First-principles data

crystal  symmetry  system  method  result
alpha-Al$_2$O$_3$  R$\bar{3}$c, #167  Li atom occupying an Al lattice site, net charge -2 e  DFT (r2SCAN)  d_Li–O (3 nearest O) 1.92 Å; radial force constant k$_r$ between Li and each of its 3 nearest O neighbours 2.2 eV/Å²; interatomic distance r between Li and its 4th–6th closest O atoms 2.17 Å; Li–O stretching force constant for the 4th to 6th nearest O atoms -0.6 eV/Å²
wurtzite BeO  P6$_3$mc, #186  interstitial Li, net charge +1 e  hybrid DFT (HSE06)  d_Li–O (3 nearest O) 1.77 Å; radial force constant k$_r$ between Li and each of its 3 nearest O neighbours 5.1 eV/Å²; d_Li–Be (3 nearest Be) 1.90 Å; radial force constant k$_r$ between Li and each of its 3 nearest Be neighbours 6.5 eV/Å²; interatomic distance r between Li and its 4th–6th closest O atoms 2.02 Å; Li–O stretching force constant for the 4th to 6th nearest O atoms -0.1 eV/Å²
beta-Ga2O3  C2/m  interstitial Li, charge +1  DFT (r2SCAN)  d(Li–O) to the closest O atom 1.74 Å; k$_{stretch}$(Li–O) for the nearest O 7.6 eV/Å²; Li–O distance (2nd to 3rd nearest O atoms) 1.84 Å; Li–O stretching force constant for the 2nd to 3rd nearest O atoms 4.0 eV/Å²; d(Li–O) for the 4th nearest O atom 2.26 Å; spring constant along the line from lithium to the 4th closest oxygen atom -1.1 eV/Å²
wurtzite ZnO  -  interstitial Li, net charge +1 e  hybrid DFT (HSE06)  d_Li–O (3 nearest O) 1.92 Å; radial force constant k$_r$ between Li and each of its 3 nearest O neighbours 2.0 eV/Å²; d_Li–Zn (3 nearest Zn) 2.42 Å; radial force constant k$_r$ between Li and each of its 3 nearest Zn neighbours 2.7 eV/Å²; interatomic distance r between Li and its 4th–6th closest Zn atoms 2.45 Å; Li–Zn stretching force constant for the 4th to 6th nearest Zn atoms 2.5 eV/Å²
monoclinic HfO$_2$  P2$_1$/c, #14  interstitial Li, net charge +1 e  DFT (PBEsol)  d(Li–O) for the 4th nearest O atom 2.08 Å; spring constant along the line from lithium to the 4th closest oxygen atom -0.1 eV/Å²; d(Li–O) for the 5th nearest O atom 2.20 Å; spring constant along the line from lithium to the 5th closest oxygen atom -0.7 eV/Å²; d(Li–Hf) to the closest Hf atom 2.41 Å; k$_{stretch}$(Li–Hf) for the nearest Hf 5.7 eV/Å²